Simulation summary

first transition state in the aqueous cleavage of the Si-C bond of Si(OH)3-CH2SiH3 (a cluster model of SiC or SiCO) by HF2⁻, 6 further explicit waters, etchant at 1 mol/L, associative path; at this point: Si-F forms
functional: B3LYP-D4/C-PCM
Si-C distance (bond to the leaving group): 1.858 Å
magnitude of the imaginary frequency: 163 cm-1
Si-F distance (forming bond): 2.239 Å
angle between the forming bond and the bond to the leaving group: 85 degrees

amorphous SiO₂ film with TaN(001) top and bottom electrodes and 4.0 × 10¹⁴ cm⁻² of extra oxygen, Ta atom (bonded to 6 N at 2.14 to 2.26 Å; 4.4 Å into the electrode from the electrode's outer plane) in a stack
functional: r2SCAN
remark: one small model of the interface
Bader charge of Ta (ground state): 1.86 e

monoclinic ZrO2 (space group P21/c), Cu on Zr's site
functional: G0W0@r²SCAN + r²SCAN relaxation energies
remark: less sure for a partly filled d or f shell; the host's gap may be too narrow; not converged with the cell's size; not checked against measurements
transition level above valence band (+2/+1): 0.50 eV
transition level above valence band (-2/-3): 4.67 eV

a-InGaZnO (In:Ga:Zn = 2:1:2), Ga atom (bonded to 4 O at 1.83 to 1.85 Å), defect-free, quenched sample 3
functional: r²SCAN with semicore states
remark: such values missed their lab check; a learned potential made the glass
quadrupole coupling C_Q of ⁷¹Ga: -12.7 MHz

β-Ga2O3 (space group C2/m), Sb on Ga's site, charge +2, on the Ga site with 6 O at 1.94 to 2.07 Å, atom: Ga with 6 O at 1.90 to 2.18 Å, 3.1 Å from the defect
functional: r²SCAN ΔSCF
remark: such values missed their lab check, which had only other elements
core-level Ga 2p binding-energy shift (relative to the same site in the perfect crystal): 0.93 eV
core-level Ga 2p binding-energy shift (relative to the mean over Ga's sites in the perfect crystal): 0.89 eV
initial-state part of the Ga 2p shift (relative to the same site in the perfect crystal): 0.94 eV
final-state (screening) part of the Ga 2p shift (relative to the same site in the perfect crystal): -0.01 eV

a-InGaZnO (In:Ga:Zn = 3:1:2), Zn atom (neighbours O at 1.93, 1.96, 1.96 and 2.01 Å; nearest metal In at 2.98 Å; 2.66 Å from the defect) at interstitial H (charge 0; as H on metal; nearest metals In at 2.4 Å, Zn at 2.7 Å, Zn at 2.8 Å, Zn at 3.0 Å and In at 3.1 Å)
functional: LAK on r²SCAN geometries
remark: a learned potential made the glass; the structure isn't a minimum in HSE06; the isotropic part lacks core polarization; this form is never the stable one in HSE06
isotropic ⁶⁷Zn hyperfine coupling: -6.7 MHz
principal ⁶⁷Zn hyperfine value (smallest in size): -5.9 MHz
principal ⁶⁷Zn hyperfine value (middle in size): -6.7 MHz
principal ⁶⁷Zn hyperfine value (largest in size): -7.4 MHz

sublimation Cu4(C3H9O3P)4(O2CCF3)4(s) → Cu4(C3H9O3P)4(O2CCF3)4(g) (C3H9O3P has SMILES COP(OC)OC), molecular crystal, space group P-1, 2 formula units per primitive cell, an ordered model of a disordered crystal
functional: rev-vdW-DF2
remark: this method missed its lab check on differences between like compounds
change in zero-point energy on sublimation: -8.3 kJ/mol

(111) twin boundary in MnP-type NiSi with interstitial nitrogen, 0.88 solute atoms per nm²
functional: PBEsol + Landauer transport
remark: the same calculation in r2SCAN missed its lab check on pure metals' clean boundaries; may not be converged
specific resistance added to the clean boundary's: -0.040 fΩ m²
specific resistance: 1.43 fΩ m²
mean electron reflection probability: 47.1 %
Landauer conductance per area: 0.3287 ×10¹⁵ S/m²

wurtzite AlN with 12.5% B on the cation sublattice, stress-free, one quasi-random Al42B6N48 cell, single domain
functional: r²SCAN+rVV10
remark: not checked against measurements
piezoelectric constant e33: 1.28 C/m²
piezoelectric constant e31: -0.49 C/m²
piezoelectric constant e15: -0.17 C/m²
piezoelectric constant e31,f of a clamped film: -0.85 C/m²

a-InGaZnO (In:Ga:Zn = 2:1:1), Ga atom (neighbours O at 1.82, 1.85 and 1.88 Å; H at 1.69 Å; nearest metal In at 2.98 Å; 1.69 Å from the defect) at an O vacancy holding one H (charge -1; as H on metal; the missing O was bonded to 1 In and 2 Ga; nearest metals Ga at 1.8 Å, In at 2.1 Å, Ga at 2.7 Å, In at 3.2 Å and Zn at 3.3 Å)
functional: LAK ΔSCF on r²SCAN geometries
remark: not checked against measurements; a learned potential made the glass; it may ionize in a larger cell; metals trap two of the electrons, and in HSE06 such forms are almost never as stable as charge +1; includes a lasting rearrangement of the glass; without the cell's charged background, about 0.2 eV higher per unit of positive charge
core-level Ga 2p binding-energy shift (relative to its element's mean in the defect-free film): 0.28 eV

fully H-covered Si(111) surface (one terminal H per first-layer Si), gain peak (mostly the Si-H stretch of SiH bonded to three Si; the lower in wavenumber of 2 such) in the infrared difference spectrum (after less before, reacting groups only, field normal to the surface, 20 cm-1 line width) of the step Si-H* + SiMe3(NMe2) → Si-SiMe3* + HNMe2, 1.2 nm² cell
functional: r²SCAN+rVV10
remark: not checked against measurements; this method's intensities are noisy on Si and Ge, and weak ones by twofold or more; the product may have lower forms
infrared intensity gained (per cell, as that of one line of the same height): 9.7 km/mol

Be-substituted rocksalt MgO (5 Be_Mg per 16-f.u. cell), lowest arrangement found, stress-free, space group P1, pseudocubic axes a ≤ b ≤ c
functional: PBEsol on r²SCAN+rVV10 geometries
remark: this method missed its lab check; the rock-salt cell is probably only metastable
optical permittivity along a: 3.16
optical permittivity along b: 3.16
optical permittivity along c: 3.15

V_O in a-Ga-Zn-O (Ga:Zn = 1:5), 150-atom sample no. 4
functional: r²SCAN + transition-state theory
remark: a learned potential made the glass; not checked against measurements
log10 of the defect's diffusivity in cm²/s (charge +2, at 100 °C): -17.9
log10 of the defect's diffusivity in cm²/s (charge +2, at 200 °C): -14.3
log10 of the defect's diffusivity in cm²/s (charge +2, at 300 °C): -12.0
log10 of the defect's diffusivity in cm²/s (charge +2, at 400 °C): -10.4

amorphous oxide of In and Ga in the atomic ratio 1:2, O atom (bonded to 1 In and 2 Ga; 3.11 Å from the defect) at an O vacancy holding one H (charge -1; as H on metal; the missing O was bonded to 1 In and 3 Ga; nearest metals In at 2.0 Å, Ga at 2.1 Å, Ga at 2.2 Å, Ga at 2.4 Å and Ga at 3.2 Å)
functional: HSE06 on r²SCAN geometries
remark: such values missed their lab check; a learned potential made the glass; metals trap two of the electrons, and in HSE06 such forms are almost never as stable as charge +1
quadrupole coupling C_Q of ¹⁷O: 4.81 MHz

amorphous porous organosilicate (SiCOH) with a 2:3 molar ratio of methyl groups to silicon (Si₂₇C₁₈O₄₅H₅₄ structural model), reaction Si-O + H2O → Si-OH + H-O of one molecule with one Si-O bond, lowest found in a search over such bonds
functional: r²SCAN on r²SCAN+rVV10 geometries
remark: the same calculation in r2SCAN+rVV10 missed its lab check on reaction energies; the glass is a bond-switching model
reaction energy (from the free gas and the empty glass, negative if favourable): -0.33 eV

amorphous Al₂O₃ (7.2 OH/nm²) after the reaction Ru(dmbd)(CO)₃ → Ru(dmbd)(CO)₂* + CO, reaction Ru(dmbd)(CO)2* + H2 → RuH(CO)2(dmbd·H)*, 1.11 nm² cell, gas at 10 Pa
functional: transition-state theory on HSE06-D3(BJ)//r²SCAN+rVV10
remark: not checked against measurements; a higher saddle may lie on the way; an unconfirmed saddle; from a constrained structure, not a true saddle; one patch of a glass that a learned potential made; the slab has a lower form
log10 of the rate constant of the reaction from the adsorbed state in s⁻¹ (250 °C): 1.4

a free-standing (100) film of 8 cation layers cut from polar orthorhombic (Pca21) HfO2, polar axis c, bare
functional: r²SCAN+rVV10
remark: not checked against measurements
surface stress along the cell's 5.01 Å edge (positive if tensile): 1.35 N/m
surface stress perpendicular to the cell's 5.01 Å edge (positive if tensile): 1.13 N/m
magnitude of the shear surface stress along the cell's 5.01 Å edge: 5.84 N/m

the gas-phase ion-pair formation e⁻ + PdOBr → PdBr⁺ + O⁻ + e⁻
functional: ωB97M-V//ωB97X-D3(BJ)
remark: not checked against measurements; unsure, as CCSD(T) disagrees
thermochemical threshold energy at 0 K: 9.94 eV

H₃PO₄-mediated Hf–O bond scission in the HfO₂ model cluster Hf(OH)₂F-OHf(OH)₃ in water, 3 further explicit waters, etchant at 1 mol/L, a path on which the metal first binds the new group
functional: ωB97M-V/SMD//B3LYP-D4
remark: this method missed its lab check; includes the metal's uptake of water; the metal may hold too few waters; forms with a further bridge, which can be much lower, were left out
electronic energy of the product complex relative to the separated reactants: -178.4 kJ/mol

tetragonal (P42/nmc) HfO2 with Al on 6.25% of the cation sites and Nb on 6.25% of the cation sites, stress-free, one quasi-random Hf28Al2Nb2O64 cell
functional: LDA
remark: the same calculation in r2SCAN+rVV10 missed its lab check; the tetragonal cell is distorted, and is tetragonal only on average; the cell is held, and may deform if free; the atoms moved further after the cell was relaxed, which leaves some stress
mean static permittivity (at fixed strain): 33.1
lowest principal static permittivity (at fixed strain): 18.0
middle principal static permittivity (at fixed strain): 35.0
highest principal static permittivity (at fixed strain): 46.2

N-adatom-decorated InN(0001)-(2×2) covered with H apart from the reacting site, reaction NH2* + H* → NH3(g) (recombinative desorption) at an adatom and the nearest rest atom (N-H and In-NH2), 1.30 nm² cell
functional: r²SCAN+rVV10
Bader charge of the reacting In atom at the transition state: 1.56 e
Bader charge of the reacting H atom at the transition state: 0.47 e

Cu (space group Fm-3m), Co substituting for Cu at the (111) coherent twin boundary
functional: PBEsol on r²SCAN geometries
remark: not checked against measurements
segregation energy (on the site nearest the fault plane, negative if bound): 0.032 eV
segregation energy (on the lowest site near the fault, negative if bound): -0.008 eV

aqueous [SnF3(H2O)3]⁺, octahedral, singlet
functional: B3LYP-D4/C-PCM with 12 explicit outer waters
mean bond length from Sn to F: 1.994 Å
mean bond length from Sn to water: 2.101 Å
number of hydrogen bonds donated to the outer waters: 6
number of hydrogen bonds accepted from the outer waters: 3

gas-phase reaction CH3N(CH3)CHCH2 → CH3N(CH2)CHCH2 + H
functional: RPBE//PBE0-D3(BJ)
remark: not checked against measurements
reaction enthalpy at 298 K: 346.3 kJ/mol

SiMe3(OH) adsorbed on bare anatase TiO2(101), coverage 0.86 per nm², intact
functional: r²SCAN+rVV10
deformation energy of the surface: 0.24 eV
deformation energy of the adsorbate: 0.08 eV
interaction energy of the deformed adsorbate and surface: -1.66 eV
nonlocal dispersion term of the adsorption energy: -0.36 eV

polar orthorhombic (space group No. 29) ZrO₂ co-substituted with Y (6.25% of cation sites) and Si (3.12% of cation sites) plus compensating O-site vacancies (1.56% of O sites), stress-free, one quasi-random Zr29Y2SiO63 cell, single domain, axis 1 the long one and 3 along the polarization as counted from fluorite
functional: PBEsol
remark: not checked against measurements
piezoelectric constant d31: 0.6 pm/V
piezoelectric constant d32: -3.0 pm/V
piezoelectric constant d15: 2.8 pm/V
piezoelectric constant d24: 14.8 pm/V

5-layer stack of WSe2 in AbA CaC BcB CaC AcA stacking, sites lettered from the bottom, anions in capitals
functional: optB86b-vdW
remark: not checked against measurements
mean electrostatic potential at layer 2's atoms minus layer 1's (from the bottom): 58.5 mV
mean electrostatic potential at layer 3's atoms minus layer 2's (from the bottom): 49.6 mV
mean electrostatic potential at layer 4's atoms minus layer 3's (from the bottom): -48.8 mV
mean electrostatic potential at layer 5's atoms minus layer 4's (from the bottom): -9.7 mV

one Hf atom on free-standing pristine hexagonal bilayer SiO2
functional: rev-vdW-DF2 on r²SCAN+rVV10 geometries
remark: not checked against measurements; assumes that the spin changes freely; a lower state that displaces an atom of the sheet isn't counted
barrier to pass through the sheet from its deepest site: 2.07 eV

β-Si₃N₄(0001) (NH₂: 6.0 nm⁻², NH: 6.0 nm⁻²), etch step (*N)2(*NH)Si(SH) + HF(g) → (*N)2(*NH)SiF + H2S(g) (HF replacing SH), 1.50 nm² cell
functional: transition-state theory on RPBE//r²SCAN+rVV10
remark: r2SCAN+rVV10 missed its lab check on barriers
log10 of the rate of crossing the barrier in s⁻¹ (from the gas at 1 Torr, per free site, 25 °C): -27.1
log10 of the rate of crossing the barrier in s⁻¹ (from the gas at 1 Torr, per free site, 250 °C): -14.4
log10 of the rate of crossing the barrier in s⁻¹ (from the gas at 1 Torr, per free site, 600 °C): -7.6
log10 of the rate constant of crossing the barrier in s⁻¹ (from the adsorbed state, 25 °C): -20.8
log10 of the rate constant of crossing the barrier in s⁻¹ (from the adsorbed state, 250 °C): -6.7

intermediate of the gas-phase ligand exchange Pt(acac)2 + SiH2Cl2 → Pt(acac)Cl + SiH2ClOC(CH3)(CHC(CH3)(O)), singlet, with both the old and the new bonds; acac: acetylacetonate
functional: ωB97M-V//ωB97X-D3(BJ)
remark: not checked against measurements
enthalpy at 298 K relative to the separated reactants: 35.3 kJ/mol

low-density non-crystalline InGaZnO₄ (mass density 4.75 g/cm³), Zn atom (bonded to 4 O; 3.43 Å from the defect) at interstitial H (charge -1; as H on metal; nearest metals In at 1.8 Å, Ga at 2.7 Å, Zn at 2.8 Å, Ga at 3.1 Å and In at 3.3 Å)
functional: r2SCAN
remark: not checked against measurements; a learned potential made the glass; usually not the lowest form at this charge; without the cell's charged background, about 0.2 eV higher per unit of positive charge; with the core hole its sign may differ
initial-state Zn 1s binding-energy shift (relative to its element's mean in the defect-free film): -0.62 eV
initial-state Zn 1s binding-energy shift (relative to the same atom without the defect): -0.01 eV

SO₂ adsorbed on Ir(111)-(2×2)-O with 0.25 ML O in fcc hollows, coverage 0.98 per nm², intact
functional: r²SCAN+rVV10
remark: a bond of the surface opens
net Bader charge on the adsorbate: 0.24 e
work function change on adsorption: 0.13 eV